DFT results

monoclinic C7H5Br2O2Re (P21/m, No. 11); r2SCAN + spin-orbit coupling; valence spin splitting 0.00 meV; valence spin splitting coefficient α 0.00 eV Å; conduction spin splitting 0.00 meV; conduction spin splitting coefficient α 0.00 eV Å
monoclinic ZrSnGe2O7 (C2, No. 5); r2SCAN + spin-orbit coupling; valence spin splitting 2 meV; conduction spin splitting 41 meV
triclinic C26H14Cl2N2O4 (P-1, No. 2); r2SCAN + spin-orbit coupling; valence spin splitting 0.00 meV; valence spin splitting coefficient α 0.00 eV Å; conduction spin splitting 0.00 meV; conduction spin splitting coefficient α 0.00 eV Å
monoclinic NaTl2PaSe4 (sodium thallium protactinium selenide) (P2/m, No. 10); r2SCAN + spin-orbit coupling; valence spin splitting 0.00 meV; valence spin splitting coefficient α 0.00 eV Å; conduction spin splitting 0.00 meV; conduction spin splitting coefficient α 0.00 eV Å